DFT results

* monoclinic WNb₃O₈ (space group C2/m): PET-OMat-S (machine-learned potential) lowest zone-center optical phonon frequency (negative if imaginary) -136.4 1/cm
* trigonal MoSi₂C₃ (space group P3m1): PET-OMat-S (machine-learned potential) lowest zone-center optical phonon frequency (negative if imaginary) 57.53 1/cm
* tetragonal K₃BrI₂ (space group P4/mmm): PET-OMAD-S (machine-learned potential) lowest zone-center optical phonon frequency (negative if imaginary) 24.75 1/cm
* hexagonal InK₂As (space group P6₃/mmc): PET-MAD-S 1.6 (machine-learned potential) lowest zone-center optical phonon frequency (negative if imaginary) -63.85 1/cm
* TaTe₂ (tantalum(IV) telluride), free-standing 2D crystal: GGA-PBEsol lowest zone-center optical phonon frequency (negative if imaginary) 108.7 1/cm
* trigonal In₂PAs (space group P3m1), -1.5% uniaxial strain along [0001], other dimensions held: DFT-LDA lowest zone-center optical phonon frequency (negative if imaginary) 41.40 1/cm
* tetragonal AlPt₂YP (space group P4/nmm): GGA-PBEsol lowest zone-center optical phonon frequency (negative if imaginary) 55.56 1/cm
* rutile-type zirconium(IV) oxide, +3.6% biaxial strain in the (001) plane, other dimensions held: GGA-PBE lowest zone-center optical phonon frequency (negative if imaginary) 83.81 1/cm